| formula | method | result |
|---|---|---|
| Σ = 19 (331) grain boundary in Rh with N inserted into cavity 1 | r²SCAN (VASP, on a learned potential's structure, cutoff ev: 450, mesh ang: 32, semicore: True) | segregation energy normalized by the number of defects -0.99 eV; grain-boundary energy γGB 0.26 J m⁻² |
| carbon dopant replacing silicon at film site 10, next to 6 Ti and 1 Si atoms, in sample 17 of an amorphous Ti0.50Si0.50 contact to silicon | HSE06 with spin–orbit coupling | ΔE_seg (bulk reference) -0.85 eV; shift in the Schottky barrier for electrons 0.024 eV |
| W Σ11(332) GB with P and N co-segregated to interstitial sites 2 and 3 respectively | LDA (CP2K, on a learned potential's structure) | area-specific resistance (ASR) 1.723 fΩ m² |
| Cu Σ5(310) GB with C_i (site 1) + O_i (site 2) + C_Cu (loose site) | r2SCAN | excess volume 1.42 Å; area-specific resistance (ASR) 2.655 fΩ m² |
| O2 interacting with the Ti(0001) slab carrying 3/4 ML of chemisorbed oxygen | BEEF-vdW (VASP) | activation barrier for dissociation of O2 0.00 eV; O2 dissociative adsorption energy E_ads -9.32 eV; initial work function before O2 adsorbs 5.01 eV |
| P jump across Si(II)-O-Si(IV) bridge no. 29 (bond angle 160°) in model B of the SiO2/Si(001) interface carrying a total charge of +1 | HSE06 (VASP, on a learned potential's structure) | total-energy change for the migration step 0.880 eV |
| a Σ5(310) grain boundary in Cu with C in hole 1 | r²SCAN (VASP, on a learned potential's structure, cutoff ev: 450, mesh ang: 45) | segregation energy normalized by the number of defects -0.69 eV; grain-boundary energy γGB 0.42 J m⁻² |
| atomic oxygen on the Nb monolayer supported on W(110) | r²SCAN (VASP, free layers: 2, k points: 12, layers: 4) | adsorption energy of oxygen at a coverage of 1/4 ML -5.06 eV; differential O adsorption energy from 1/4 to 1/2 ML -4.63 eV; differential Ead of O (θ from 1/2 to 1 ML) -3.74 eV |
| Cu Σ9(114) grain boundary with a vacancy at the loose site | r²SCAN (our DFT code, on a learned potential's structure, mesh ang: 28, transmission mesh ang: 130) | area-specific resistance (ASR) 0.285 fΩ m² |
| Ga hopping along Si⁰-Si³⁺-O at a Si(110)/SiO2 interface, model E (entry 2: Si-Si 2.30 Å, Si-O-Si 121°) with charge +1 | HSE06 (VASP, on a learned potential's structure, repeats: 2x2x1, spin orbit: False) | E_f (relative to the atom in c-Si and the same-charge host) -0.8 eV |
| silicon diffusion from Si²⁺ via O to Si⁴⁺ in model A of the Si(110)/SiO2 interface (across-type hop 2, ∠Si–O–Si = 128°) | HSE06 (CP2K, on relaxed structures, arrangements: 3, test path: True) | activation barrier Ea for the diffusion jump 1.58 eV |
| Si⁰–Si²⁺–O diffusion pathway for boron in the +1 charge state at the interface between (001) silicon and SiO2 (model A, entry 24: Si–Si = 2.32 Å, Si–O–Si = 139°) | HSE06 | total-energy change for the migration step -0.790 eV |